With DFT-r2SCAN, we obtain for Th3P4-type hafnium(IV) nitride a m*_DOS (electrons) of 0.64 m_e, an effective density of states in the conduction band at 300 K of 1.3e+19 cm^-3, a gap to the next-higher conduction band of 0.00 eV, an effective mass (holes) of 0.83 m_e, a mh* (DOS) of 1.9 m_e and an effective DOS Nv (T = 300 K) of 6.6e+19 cm^-3. Calculations on manganese dioxide (#166) with r2SCAN+U+rVV10 yield a Vzz at the Mn nucleus of 2.02 ×10²¹ V/m², an EFG asymmetry parameter η at the Mn site of 0.00, a Mn quadrupolar coupling constant CQ (absolute value) of 16.1 MHz, a highest ν_NQR(Mn) of 4.84 MHz, a Vzz at the O nucleus of -3.50 ×10²¹ V/m² and an EFG asymmetry parameter η at the O site of 0.00. Calculations on SnAu4Ba (#12) with DFT-r2SCAN yield a Vzz at the Ba nucleus of -7.45 ×10²¹ V/m², an EFG asymmetry parameter η at the Ba site of 0.22, a Ba quadrupolar coupling constant CQ (absolute value) of 42.5 MHz, a highest ν_NQR(Ba) of 21.4 MHz, a Vzz at the Sn nucleus of 6.33 ×10²¹ V/m² and an EFG asymmetry parameter η at the Sn site of 0.54. Calculations on Ir2Fe (#63) with DFT-r2SCAN yield a number of 3d electrons per iron atom in filled states of 6.5, an EF-referenced center of mass of the occupied Fe 3d partial DOS of -3.52 eV, a number of 5d electrons per iridium atom in filled states of 7.9 and an EF-referenced center of mass of the occupied Ir 5d partial DOS of -3.65 eV. Calculations on Pd4VTi (#47) with DFT-r2SCAN yield a formation energy of -0.47 eV/atom. Calculations on C12H13ClN2O4 (#4) with r2SCAN+rVV10 yield a m*_DOS (electrons) of 5.1 m_e, an effective density of states in the conduction band at 300 K of 2.9e+20 cm^-3, a gap to the next-higher conduction band of 0.00 eV, an effective mass (holes) of 3.5 m_e, a mh* (DOS) of 5.5 m_e and an effective DOS Nv (T = 300 K) of 3.3e+20 cm^-3. Calculations on Ag2As2O7 (C2/m) with DFT-r2SCAN yield a splitting between the top valence band and the next same-spin band of 0.00 eV. With r2SCAN+rVV10, we obtain for SnBaS2 (#31) a m*_DOS (electrons) of 1.0 m_e, an effective density of states in the conduction band at 300 K of 2.7e+19 cm^-3, a gap to the next-higher conduction band of 0.17 eV, an effective mass (holes) of 0.59 m_e, a mh* (DOS) of 1.0 m_e and an effective DOS Nv (T = 300 K) of 2.6e+19 cm^-3. With DFT-r2SCAN, we obtain for AlZn2Ca2 (#12) a volume per atom of 23.4 Å³/atom. Calculations on CoSeCl (#156) with r2SCAN+rVV10 yield a m*_DOS (electrons) of 4.8 m_e, an effective density of states in the conduction band at 300 K of 2.7e+20 cm^-3, a gap to the next-higher conduction band of 0.25 eV, an effective mass (holes) of 3.2 m_e, a mh* (DOS) of 12 m_e and an effective DOS Nv (T = 300 K) of 1.1e+21 cm^-3. Calculations on Ni3CoS4 (P-43m) with DFT-r2SCAN yield a L* (CIELAB colour) of 73, a colour parameter a* of 1, a CIELAB b* of 7 and a C* (CIELAB color) of 7. With DFT-r2SCAN, we obtain for Ru3PrB2 (#191) an imaginary part of the interband dielectric function at 0.5 eV of 55, an imaginary part of the interband dielectric function at 0.75 eV of 59, an imaginary part of the interband dielectric function at 1 eV of 56, an imaginary part of the interband dielectric function at 1.25 eV of 37, an imaginary part of the interband dielectric function at 1.5 eV of 19 and an imaginary part of the interband dielectric function at 2 eV of 15. Calculations on La2GeBr2 (#164) with r2SCAN with spin–orbit coupling yield a VB spin splitting of 0.00 meV, a linear spin-splitting coefficient for holes of 0.00 eV Å, a spin splitting ΔCB of 0.00 meV and a CB spin-splitting coefficient α of 0.00 eV Å. With DFT-HSE06, we obtain for FeSb3P6O24 (#146) a theoretical minimum direct energy gap of 4.76 eV and a theoretical E_gap with SO coupling of 4.59 eV. With DFT-r2SCAN, we obtain for KPt6AgB2 (P6/mmm) a bare Drude plasma energy of 5.74 eV, a smallest eigenvalue of the unscreened plasma frequency tensor of 5.05 eV, an energy of the lowest-lying plasmon of 16.71 eV, a plasmonic FOM (−Re ε/Im ε) at 633 nm of 0.64, a solar absorptivity of the opaque material of 34 % and a fraction of daylight transmitted by a 10-nm-thick film of 28 %. Calculations on Zn3Pt4CaSr2 (#115) with DFT-r2SCAN yield a ⟨V_Bader⟩(Sr) of 18.6 Å^3, a ⟨V_Bader⟩(Ca) of 13.0 Å^3, a ⟨V_Bader⟩(Pt) of 27.9 Å^3 and a ⟨V_Bader⟩(Zn) of 15.8 Å^3. Calculations on Li4CaCu3F12 (Im-3) with DFT-r2SCAN yield a convex hull distance ΔE_hull of 8 meV atom⁻¹, an energy of cohesion of 4.26 eV/atom and a mass per unit volume of 4.11 g/cm3. With DFT-r2SCAN, we obtain for In3Rh2MgCa2 (#8) an optical reflectivity R at 450 nm of 48 %, an optical reflectivity R at 550 nm of 53 %, an optical reflectivity R at 633 nm of 59 % and an optical reflectivity R at 650 nm of 59 %. Calculations on CsCO (#139) with DFT-HSE06 yield a theoretical minimum direct energy gap of 3.68 eV and a theoretical E_gap with SO coupling of 3.66 eV. With r2SCAN+rVV10, we obtain for ScAgTe2 (#10) an elastic modulus c44 of 9.4 GPa, an elastic modulus c55 of 21.2 GPa, an elastic modulus c66 of 21.1 GPa, an elastic modulus c15 of -0.4 GPa, an elastic modulus c25 of -13.3 GPa and an elastic modulus c35 of -5.9 GPa. With DFT-r2SCAN, we obtain for Au3Cu4SrO12 (#204) a logarithmic derivative of the magnetic moment with respect to volume of 0.54 and a bulk modulus (K) of 182 GPa. With DFT-r2SCAN, we obtain for the 99Ru Mössbauer spectrum of Ru3Pa (#221) an isomer shift (IS) at the Ru site relative to Ru metal of -0.05 mm/s, a Ru quadrupole coupling constant of -0.74 mm/s, a Vzz at the Ru nucleus of -9.56 ×10²¹ V/m² and an EFG asymmetry parameter η at the Ru site of 0.00. With DFT-r2SCAN, we obtain for SnPtHoLi (#216) a ⟨V_Bader⟩(Li) of 3.6 Å^3, a ⟨V_Bader⟩(Ho) of 16.3 Å^3, a ⟨V_Bader⟩(Pt) of 28.1 Å^3 and a ⟨V_Bader⟩(Sn) of 26.0 Å^3. With DFT-HSE06, we obtain for PaEuBa2O6 (#14) a theoretical minimum direct energy gap of 3.45 eV. With DFT-r2SCAN, we obtain for Ga3Zn3Ir2Rh (#189) a volume per atom of 14.5 Å³/atom. Calculations on PuErNa2O6 (#148) with r2SCAN shifted to the HSE06 gap yield a n⊥c (λ = 589 nm) of 2.26 and a c-axis refractive index at 589 nm of 2.27. Calculations on FrFePO4·6H2O (#44) with r2SCAN+U yield a Weiss constant θ of -0.31 K. With DFT-r2SCAN, we obtain for Sr2ScGaS5 (Cmc21) a Ga quadrupolar coupling constant CQ (absolute value) of 20.3 MHz and a highest ν_NQR(Ga) of 10.9 MHz. Calculations on Rh14FeMo (#123) with DFT-r2SCAN yield a number of 4d electrons per molybdenum atom in filled states of 5.0, an EF-referenced center of mass of the occupied Mo 4d partial DOS of -3.37 eV, a number of 3d electrons per iron atom in filled states of 6.4, an EF-referenced center of mass of the occupied Fe 3d partial DOS of -3.68 eV, a number of 4d electrons per rhodium atom in filled states of 8.2 and an EF-referenced center of mass of the occupied Rh 4d partial DOS of -3.08 eV. With DFT-r2SCAN, we obtain for Al5La4Ba (#123) a L* (CIELAB colour) of 82, a colour parameter a* of 0.00, a CIELAB b* of -4 and a C* (CIELAB color) of 4. Calculations on BaPt2Si2 (C2/c) with DFT-r2SCAN yield a bare Drude plasma energy of 2.82 eV, a smallest eigenvalue of the unscreened plasma frequency tensor of 2.38 eV, an energy of the lowest-lying plasmon of 12.97 eV, a solar absorptivity of the opaque material of 52 %, a fraction of daylight transmitted by a 10-nm-thick film of 33 % and a hyperbolic bandwidth of 0.00 eV. Calculations on Sc8GaSn2 (C2/m) with DFT-r2SCAN yield a theoretical E_gap with SO coupling of 0.00 eV.